Q: What does PBEsol give for hexagonal NSc2Sn in P63/mmc, hexagonal?
A: The density of states within about 0.4 eV of the Fermi level is 0.343 states/eV per atom.

Q: What does BEEF-vdW give for Co at the Al position (next to 1 N) in triclinic Al2In6N5P3 in P1, triclinic (1 in 4)?
A: The density of states within about 0.4 eV of the Fermi level is 0.139 states/eV per atom.

Q: What does PBEsol give for the neutral P vacancy (next to 4 La and 2 Y) in tetragonal LaP2Y in P4/mmm, tetragonal (32-atom cell)?
A: The density of states within about 0.4 eV of the Fermi level is 0.271 states/eV per atom.

Q: What does HSE06 give for hexagonal Ca3Sn in P63/m, hexagonal?
A: The density of states within about 0.4 eV of the Fermi level is 0.309 states/eV per atom.

Q: What does LDA give for Mg7CdRh4 in C2 (middle pair)?
A: The density of states within about 0.4 eV of the Fermi level is 0.404 states/eV per atom.

Task: estimate the PBEsol result for Fe3Co3Ni in P1.
Answer: density of states within about 0.4 eV of the Fermi level 0.994 states/eV per atom, spin polarisation near the Fermi level -53.69 % and largest spin moment on one atom 2.615 μB

Task: estimate the PBEsol result for Hf substituting for Y in Y2IrNi in Fm-3m (1 in 16).
Answer: density of states within about 0.4 eV of the Fermi level 0.560 states/eV per atom

Q: What does r2SCAN give for Zn at the Pd position (site 1 of 4) in tetragonal Pd9Sb2Ta in P4/mmm, tetragonal (11.1% Zn)?
A: The density of states within about 0.4 eV of the Fermi level is 0.742 states/eV per atom.

Q: What does vdW-DF-cx give for Pt2Te3 in C2/m?
A: The density of states within about 0.4 eV of the Fermi level is 0.351 states/eV per atom.

Q: What does rVV10 give for B substituting for Te (3-fold site) in In3Te4 in R-3m (1 in 16) (remark: doubtful)?
A: The density of states within about 0.4 eV of the Fermi level is 0.318 states/eV per atom.

Task: estimate the HSE06 result for tetragonal Eu2O5Ti2 in P4/mmm, tetragonal.
Answer: density of states within about 0.4 eV of the Fermi level 0.168 states/eV per atom, spin polarisation near the Fermi level 35.70 % and largest spin moment on one atom 6.911 μB

Q: What does optB86b-vdW give for orthorhombic InPb3Ru2 in Fmmm, orthorhombic?
A: The density of states within about 0.4 eV of the Fermi level is 0.851 states/eV per atom.